Within DFT-PBE, NbAs2 (space group C2/m) (started as C2) is found to have a relative total energy (C2/m phase taken as zero) of 0.00 meV/atom.